Computed values

1. monoclinic AgGdPbTe₃ in P2₁/m, No. 11: r2SCAN+rVV10 electric field gradient (EFG) Vzz at silver nuclei 0.73 ×10²¹ V/m², quadrupole asymmetry parameter for silver 0.14, electric field gradient (EFG) Vzz at lead nuclei -10.9 ×10²¹ V/m², quadrupole asymmetry parameter for lead 0.23, electric field gradient (EFG) Vzz at gadolinium nuclei -3.45 ×10²¹ V/m², quadrupole asymmetry parameter for gadolinium 0.64
2. RbSrH2F in P4/mmm: DFT-r2SCAN electric field gradient (EFG) Vzz at fluorine nuclei -1.29 ×10²¹ V/m², quadrupole asymmetry parameter for fluorine 0.00
3. orthorhombic InMn₂O₅ in Pbam, No. 55: r2SCAN+U electric field gradient (EFG) Vzz at indium nuclei 8.58 ×10²¹ V/m², quadrupole asymmetry parameter for indium 0.75, absolute value of the nuclear quadrupole coupling constant of indium 160 MHz, highest ν_NQR(In) 25.5 MHz
4. TlTiWO5F in Ima2: DFT-r2SCAN electric field gradient (EFG) Vzz at tungsten nuclei -13.6 ×10²¹ V/m², quadrupole asymmetry parameter for tungsten 0.49, electric field gradient (EFG) Vzz at fluorine nuclei 8.19 ×10²¹ V/m², quadrupole asymmetry parameter for fluorine 0.30
5. orthorhombic TiMnNa₂F₈ in Cmmm, No. 65: r2SCAN+U electric field gradient (EFG) Vzz at sodium nuclei 0.66 ×10²¹ V/m², quadrupole asymmetry parameter for sodium 0.31, absolute value of the nuclear quadrupole coupling constant of sodium 1.66 MHz, highest ν_NQR(Na) 0.843 MHz, electric field gradient (EFG) Vzz at manganese nuclei -12.8 ×10²¹ V/m², quadrupole asymmetry parameter for manganese 0.43
6. monoclinic HfCe₂Ca₃P₆ in C2/m, No. 12: DFT-r2SCAN electric field gradient (EFG) Vzz at hafnium nuclei 1.38 ×10²¹ V/m², quadrupole asymmetry parameter for hafnium 0.34, absolute value of the nuclear quadrupole coupling constant of hafnium 112 MHz, highest ν_NQR(Hf) 23.8 MHz
7. tetragonal PtIrZrMg in I4̄m2, No. 119: DFT-r2SCAN electric field gradient (EFG) Vzz at magnesium nuclei -0.14 ×10²¹ V/m², quadrupole asymmetry parameter for magnesium 0.00, absolute value of the nuclear quadrupole coupling constant of magnesium 0.664 MHz, highest ν_NQR(Mg) 0.199 MHz, electric field gradient (EFG) Vzz at zirconium nuclei -2.00 ×10²¹ V/m², quadrupole asymmetry parameter for zirconium 0.00
8. monoclinic SnAg₂SrSe₂S₂ in C2, No. 5: r2SCAN+rVV10 electric field gradient (EFG) Vzz at tin nuclei 1.81 ×10²¹ V/m², quadrupole asymmetry parameter for tin 0.10, electric field gradient (EFG) Vzz at selenium nuclei 25.8 ×10²¹ V/m², quadrupole asymmetry parameter for selenium 0.67, electric field gradient (EFG) Vzz at sulfur nuclei 11.2 ×10²¹ V/m², quadrupole asymmetry parameter for sulfur 0.64